| crystal | space group | theory | result |
|---|---|---|---|
| Zr₆RuIr | I4/mmm | r2SCAN meta-GGA | plasma frequency 3.84 eV; rms Fermi velocity 3.92 ×10⁵ m/s; resistivity times mean free path 14.2 ×10⁻¹⁶ Ω m²; lowest plasma frequency 2.85 eV; highest plasma frequency 4.25 eV; resistivity times mean free path along best axis 11.5 ×10⁻¹⁶ Ω m² |
| VMnSb | F-43m | r2SCAN meta-GGA | plasma frequency 3.73 eV; rms Fermi velocity 4.86 ×10⁵ m/s; resistivity times mean free path 17.5 ×10⁻¹⁶ Ω m²; spin polarisation of current -67 % |
| Li₆Pt₂Cu | R-3m | r2SCAN meta-GGA | plasma frequency 5.61 eV; rms Fermi velocity 7.95 ×10⁵ m/s; resistivity times mean free path 13.1 ×10⁻¹⁶ Ω m²; lowest plasma frequency 4.48 eV; highest plasma frequency 7.38 eV; resistivity times mean free path along best axis 8.22 ×10⁻¹⁶ Ω m² |
| LaMn₂Si₃ | Cmcm | r2SCAN meta-GGA | plasma frequency 1.90 eV; rms Fermi velocity 2.58 ×10⁵ m/s; resistivity times mean free path 38.5 ×10⁻¹⁶ Ω m²; lowest plasma frequency 1.47 eV; highest plasma frequency 2.13 eV; resistivity times mean free path along best axis 29.8 ×10⁻¹⁶ Ω m² |
| AgZn₄Ga | F-43m | r2SCAN meta-GGA | plasma frequency 6.91 eV; rms Fermi velocity 11.1 ×10⁵ m/s; resistivity times mean free path 11.9 ×10⁻¹⁶ Ω m² |
| Sc₂HfAu₃ | Cmmm | r2SCAN meta-GGA | plasma frequency 5.11 eV; rms Fermi velocity 5.02 ×10⁵ m/s; resistivity times mean free path 9.93 ×10⁻¹⁶ Ω m²; lowest plasma frequency 4.90 eV; highest plasma frequency 5.46 eV; resistivity times mean free path along best axis 8.96 ×10⁻¹⁶ Ω m² |
| Sr₂CuAu₄Zn₃ | P-4m2 | r2SCAN meta-GGA | plasma frequency 5.31 eV; rms Fermi velocity 7.22 ×10⁵ m/s; resistivity times mean free path 13.6 ×10⁻¹⁶ Ω m²; lowest plasma frequency 4.20 eV; highest plasma frequency 5.78 eV; resistivity times mean free path along best axis 11.7 ×10⁻¹⁶ Ω m² |
| WNi₆Rh | I4/mmm | r2SCAN meta-GGA | plasma frequency 3.42 eV; rms Fermi velocity 2.24 ×10⁵ m/s; resistivity times mean free path 11.5 ×10⁻¹⁶ Ω m²; lowest plasma frequency 3.41 eV; highest plasma frequency 3.44 eV; resistivity times mean free path along best axis 11.2 ×10⁻¹⁶ Ω m² |
| Zr₂NbIr | P4/mmm | r2SCAN meta-GGA | plasma frequency 5.74 eV; rms Fermi velocity 4.44 ×10⁵ m/s; resistivity times mean free path 7.58 ×10⁻¹⁶ Ω m²; lowest plasma frequency 5.63 eV; highest plasma frequency 5.95 eV; resistivity times mean free path along best axis 7.28 ×10⁻¹⁶ Ω m² |
| Rh₄Pt₅Cu | P4/mmm | r2SCAN meta-GGA | plasma frequency 6.13 eV; rms Fermi velocity 4.36 ×10⁵ m/s; resistivity times mean free path 6.43 ×10⁻¹⁶ Ω m²; lowest plasma frequency 5.13 eV; highest plasma frequency 6.57 eV; resistivity times mean free path along best axis 5.39 ×10⁻¹⁶ Ω m² |
| Mn7Co | Im-3m | r2SCAN meta-GGA | plasma frequency 4.21 eV; rms Fermi velocity 3.29 ×10⁵ m/s; resistivity times mean free path 10.1 ×10⁻¹⁶ Ω m²; spin polarisation of current 15 % |
| SrAgAuZn | R3m | r2SCAN meta-GGA | plasma frequency 5.86 eV; rms Fermi velocity 8.88 ×10⁵ m/s; resistivity times mean free path 13.6 ×10⁻¹⁶ Ω m²; lowest plasma frequency 3.62 eV; highest plasma frequency 6.71 eV; resistivity times mean free path along best axis 10.9 ×10⁻¹⁶ Ω m² |
| MnRh | Pm-3m | r2SCAN meta-GGA | plasma frequency 3.83 eV; rms Fermi velocity 3.03 ×10⁵ m/s; resistivity times mean free path 11.4 ×10⁻¹⁶ Ω m² |
| CeCoSi | P4/nmm | r2SCAN meta-GGA | plasma frequency 2.99 eV; rms Fermi velocity 2.71 ×10⁵ m/s; resistivity times mean free path 17.2 ×10⁻¹⁶ Ω m²; lowest plasma frequency 2.28 eV; highest plasma frequency 3.29 eV; resistivity times mean free path along best axis 14.2 ×10⁻¹⁶ Ω m² |
| AgGa₃ | Pmm2 | r2SCAN meta-GGA | plasma frequency 7.99 eV; rms Fermi velocity 12.5 ×10⁵ m/s; resistivity times mean free path 10.3 ×10⁻¹⁶ Ω m²; lowest plasma frequency 6.02 eV; highest plasma frequency 9.58 eV; resistivity times mean free path along best axis 7.47 ×10⁻¹⁶ Ω m² |
| VFeRh₄Zn₂ | P4/mmm | r2SCAN meta-GGA | plasma frequency 1.96 eV; rms Fermi velocity 3.13 ×10⁵ m/s; resistivity times mean free path 44.1 ×10⁻¹⁶ Ω m²; lowest plasma frequency 1.79 eV; highest plasma frequency 2.03 eV; resistivity times mean free path along best axis 42.3 ×10⁻¹⁶ Ω m² |
| Ag₃BiF₈ | P2 | r2SCAN meta-GGA | plasma frequency 0.20 eV; rms Fermi velocity 1.08 ×10⁵ m/s; lowest plasma frequency 0.11 eV; highest plasma frequency 0.28 eV; resistivity times mean free path along best axis 859 ×10⁻¹⁶ Ω m²; spin polarisation of current -100 % |
| Sc3In3UTe8 | R-3m | r2SCAN+rVV10 | plasma frequency 1.51 eV; rms Fermi velocity 3.19 ×10⁵ m/s; resistivity times mean free path 91.1 ×10⁻¹⁶ Ω m²; lowest plasma frequency 1.46 eV; highest plasma frequency 1.61 eV; resistivity times mean free path along best axis 80.4 ×10⁻¹⁶ Ω m² |
| Mo₂Co₃Rh₃ | Pm | r2SCAN meta-GGA | plasma frequency 2.80 eV; rms Fermi velocity 2.45 ×10⁵ m/s; resistivity times mean free path 17.7 ×10⁻¹⁶ Ω m²; lowest plasma frequency 2.25 eV; highest plasma frequency 3.40 eV; resistivity times mean free path along best axis 11.8 ×10⁻¹⁶ Ω m² |
| Ti₅Ni₄P₄ | I4/m | r2SCAN meta-GGA | plasma frequency 2.81 eV; rms Fermi velocity 2.25 ×10⁵ m/s; resistivity times mean free path 15.0 ×10⁻¹⁶ Ω m²; lowest plasma frequency 2.56 eV; highest plasma frequency 3.24 eV; resistivity times mean free path along best axis 11.5 ×10⁻¹⁶ Ω m² |
| Rb₂Pb₂PaS₆ | C2/m | r2SCAN+rVV10 | plasma frequency 1.79 eV; rms Fermi velocity 2.73 ×10⁵ m/s; resistivity times mean free path 44.3 ×10⁻¹⁶ Ω m²; lowest plasma frequency 0.21 eV; highest plasma frequency 2.38 eV; resistivity times mean free path along best axis 26.1 ×10⁻¹⁶ Ω m² |
| TaVS₄ | P2/m | r2SCAN+rVV10 | plasma frequency 1.94 eV; rms Fermi velocity 3.02 ×10⁵ m/s; resistivity times mean free path 42.9 ×10⁻¹⁶ Ω m²; lowest plasma frequency 0.53 eV; highest plasma frequency 3.12 eV; resistivity times mean free path along best axis 17.5 ×10⁻¹⁶ Ω m² |
| Y₈Sn₅Sb | I-4 | r2SCAN meta-GGA | plasma frequency 1.34 eV; rms Fermi velocity 1.72 ×10⁵ m/s; resistivity times mean free path 50.8 ×10⁻¹⁶ Ω m²; lowest plasma frequency 1.32 eV; highest plasma frequency 1.37 eV; resistivity times mean free path along best axis 48.4 ×10⁻¹⁶ Ω m² |
| YIr2Al2 | I4/mmm | r2SCAN meta-GGA | plasma frequency 5.42 eV; rms Fermi velocity 6.57 ×10⁵ m/s; resistivity times mean free path 11.4 ×10⁻¹⁶ Ω m²; lowest plasma frequency 4.97 eV; highest plasma frequency 5.63 eV; resistivity times mean free path along best axis 10.6 ×10⁻¹⁶ Ω m² |